Compound  Space group  Method  Result
C15H12CuIN2O  P-1  r²SCAN+rVV10  nearest neighbours (H–C) 1.08 Å; nearest neighbours (C–O) 1.23 Å; nearest neighbours (N–C) 1.30 Å; nearest neighbours (C–C) 1.38 Å; nearest neighbours (N–Cu) 1.94 Å; nearest neighbours (Cu–I) 2.55 Å
Cu₃Mo₄Y₂C₃  C2/c, monoclinic  r²SCAN  nearest neighbours (Mo–C) 2.07 Å; nearest neighbours (Y–C) 2.47 Å; nearest neighbours (Cu–Cu) 2.71 Å